wurtzite AlN, scandium on the aluminum site next to yttrium on the aluminum site, charge -1, spin 1/2, about C1 symmetry, nucleus: Al with 4 N at 1.86 to 1.93 Å, 3.04 Å from the atom with the most spin by HSE06 (remark: the isotropic part lacks core polarization) → isotropic ²⁷Al HFCC 10.1 MHz, ²⁷Al dipolar hyperfine coupling b (A∥ = a_iso + 2b) 7.04 MHz
alpha-Al2O3 (R-3c), interstitial Co, charge +1, spin 1, about S6 symmetry, nucleus: Al with 6 O at 1.83 to 2.03 Å, 2.81 Å from the atom with the most spin, mean of 6 alike by PBEsol on HSE06 geometries (remark: the isotropic part lacks core polarization) → isotropic ²⁷Al HFCC -0.88 MHz, ²⁷Al dipolar hyperfine coupling b (A∥ = a_iso + 2b) 0.81 MHz